Crystal & Space group & System & Method & Remark & Equilibrium activation energy of diffusion by Mo vacancies, from its most stable site (Mo-rich) [eV] & Equilibrium activation energy of diffusion by Mo vacancies, from its most stable site (N-rich) [eV] \\
\hline
Mo$_{2}$N & I4$_{1}$/amd, No. 141 & manganese impurity atoms dissolved, chemical-potential range limited by precipitation of the pure elements or by vacancies forming spontaneously, without other compounds as competing phases & r2SCAN & this method missed its lab check; the host's order may not be its lowest; the perfect host can distort, which makes this less sure; may not be converged with the cell's size; this route is in doubt & 2.87 & 2.85 \\